Calculated properties

DFT-LDA gives monoclinic W₅Te₈ (C2/m) (remark: doubtful: it includes the strain energy of another functional's geometry) a ΔHf of 0.20 eV per atom.

r2SCAN meta-GGA predicts that cubic MgHfNi₄ (F4̄3m) has a ΔHf of -0.38 eV per atom.

PET-OMat-S+D3(BJ) (machine-learned potential) gives Hf2SnSe6 (P-31m) a ΔHf of -0.96 eV per atom.

MACE-MPA-0+D3(BJ) (machine-learned potential) gives LaYScAlO6 (R3) a ΔHf of -3.64 eV per atom.

DFT (PBEsol) gives monoclinic RbCoSe₂ (C2/c) a ΔHf of -0.57 eV per atom.

PET-OMat-S (machine-learned potential) predicts that RuRhNi3Al5 (P4mm) has a ΔHf of -0.75 eV per atom.

r2SCAN meta-GGA gives monoclinic C₄H₁₄F₂CoN₂O₆ (P2₁/c) a ΔHf of -0.87 eV per atom.

r2SCAN meta-GGA gives tetragonal LaTa₂Si₂ (I4/mmm) a ΔHf of -0.64 eV per atom.

SevenNet-0 (machine-learned potential) gives orthorhombic LaPtGe₂ (Cmcm) a ΔHf of -0.96 eV per atom.

DFT-LDA gives orthorhombic Pb₅S₃Se₂ (Immm) (remark: doubtful: it includes the strain energy of another functional's geometry) a ΔHf of -0.56 eV per atom.

PET-OMat-S (machine-learned potential) gives Ni4CuSe8 (F-43m) a ΔHf of -0.26 eV per atom.

r2SCAN meta-GGA predicts that tetragonal MoNi₉Sb₂ (P4/mmm) has a ΔHf of -0.05 eV per atom.